We ran optB88-vdW on the point defect Sb_Hf in tetragonal Hf2Ge (#140) (substitution level 1/16) (remark: doubtful: it includes the strain energy of another functional's geometry) and found that its substitution energy E_sub is 2.21 eV.

We ran r2SCAN on monoclinic Ca3Au2Ga7 (#12) and found that its near-Fermi-level density of states (DOS, window half-width ≈ 0.4 eV) is 0.332 states/eV per atom.

When a (100) slab of tetragonal Rh2CoSb (#139) (3.9 Å thick film) is calculated with LDA (remark: doubtful: it includes the strain energy of another functional's geometry), the E_surf is 2.06 J/m^2.

When the neutral point defect H_i in orthorhombic PtNi3 (#65) (32-atom simulation cell) is calculated with GAM, the near-Fermi-level density of states (DOS, window half-width ≈ 0.4 eV) is 1.381 states/eV per atom, the spin polarization near the Fermi level is -75.13 %, the net spin magnetization integrated over the cell is 19.98 μ_B and the largest local magnetic moment (spin contribution) is 0.789 μ_B.

We ran rVV10 on the neutral point defect Nb_S (site 4 of 4) in monoclinic HfZrNb2S8 (#12) (24-atom simulation cell) and found that its near-Fermi-level density of states (DOS, window half-width ≈ 0.4 eV) is 0.447 states/eV per atom.

When a (010) slab of monoclinic SnBiSe3 (#11) (4.0 Å thick film) is calculated with r2SCAN (remark: doubtful: the gap is so narrow that the bands may be crossed or inverted), the calculated band gap is 0.12 eV.

We ran PET-OMat-S (machine-learned potential) on the point defect Sn_Zn in orthorhombic ZnSiO3 (#72) (substitution level 1/8) and found that its substitution energy E_sub is 1.48 eV.

When hexagonal Ca2Pd6Ge3 (#189) is calculated with PBEsol, the elastic stiffness c33 is 170.0 GPa, the elastic stiffness c44 is 46.49 GPa, the isotropic Poisson ratio (VRH) is 0.355, the polycrystalline P-wave velocity is 4.411 km s⁻¹, the speed of sound (shear waves, polycrystal) is 2.092 km s⁻¹ and the Debye temperature derived from elastic moduli is 268.0 K.

When the point defect Hg_Al in tetragonal IrAl2O6 (#136) (substitution level 1/8) is calculated with r²SCAN+SOC, the substitution energy E_sub is 9.28 eV.

When the (110) surface of ScHfZn2 (P4/mmm) (4.6 Å film) is calculated with optB88-vdW, the E_vac − E_F is 3.16 eV.

We ran PBEsol on the (101) surface of Sc3Pt2In (P4/mmm) (12.6 Å film) and found that its E_vac − E_F is 3.84 eV.

We ran HSE03 on a (001) slab of monoclinic Ca4O3F2 (#12) (14.3 Å thick film) and found that its ionization potential (IP) is 5.93 eV.

We ran r²SCAN+rVV10 on the neutral point defect Va_Mn in trigonal V3MnGa2C2 (#156) (32-atom cell, μ_i = μ_i(pure element)) (remark: doubtful: it includes the strain energy of another functional's geometry) and found that its defect formation enthalpy ΔH_f is 2.62 eV.

When C substituting for N (next to 1 Hf, 4 Nb and 1 Ti) in HfTi2NbN4 (P4mm) (1 in 16) is calculated with r2SCAN, the lattice parameter a is 3.099 Å, the lattice parameter c is 8.733 Å, the mean distance between the dopant and its 6 nearest neighbours is 2.152 Å and the relative variation of the volume per atom is 0.508 %.

When a 2D sheet of trigonal YHBrI (#164) (N = 3 layers) is calculated with r²SCAN+D3(BJ), the hole eff. mass (directional harmonic avg.) is 0.999 mₑ.

We ran PBEsol on tetragonal Sr3Co2O4Cl2 (#139) and found that its speed of sound (shear waves, polycrystal) is 2.787 km s⁻¹ and its Debye temperature derived from elastic moduli is 371.7 K.

We ran MEAM (force field) on a (100) slab of tetragonal Pd3Ni (#139) (5.7 Å thick film) and found that its E_surf is 1.72 J/m^2.

When a neutral Al interstitial in LaInAl (P31m) (27-atom cell) is calculated with r²SCAN+SOC (remark: doubtful: the cells may differ in a second way, such as a distortion that only some of them made, so their differences needn't come from the stated change), the near-Fermi-level density of states (DOS, window half-width ≈ 0.4 eV) is 0.414 states/eV per atom.

When the (101) surface of MgV2Rh3 (P4/mmm) (10.9 Å film) is calculated with HSE12 (remark: doubtful: it includes the strain energy of another functional's geometry), the E_surf is 1.78 J/m^2.

We ran r2SCAN on the point defect Mo_Nb (site 1 of 2) in monoclinic Hf2Nb3C5 (#12) (substitution level 1/9) and found that its lattice parameter a is 5.549 Å, its cell length b is 3.204 Å, its lattice parameter c is 13.22 Å, its mean distance between the dopant and its 6 nearest neighbours is 2.252 Å and its relative variation of the volume per atom is -0.593 %.

When RhCo6 (I4/mmm) is calculated with MS0, the near-Fermi-level density of states (DOS, window half-width ≈ 0.4 eV) is 0.780 states/eV per atom, the spin polarization near the Fermi level is -38.02 % and the largest local magnetic moment (spin contribution) is 1.896 μ_B.

When the (001) surface of Co2Pt (I41/amd) (5.5 Å film) is calculated with PBEsol+SOC, the near-Fermi-level density of states (DOS, window half-width ≈ 0.2 eV) is 1.552 states/eV per atom, the largest local magnetic moment (spin contribution) is 1.931 μ_B and the highest atom-resolved orbital moment m_L in absolute value is 0.104 μ_B.

When cubic LiNbOsSn (#216) is calculated with HSE06 (remark: doubtful: it includes the strain energy of another functional's geometry), the ΔE_f is -0.43 eV per atom.

We ran MACE-MPA-0 (machine-learned potential) on rhombohedral Ba2AgSi (#160) and found that its compression modulus is 20 GPa.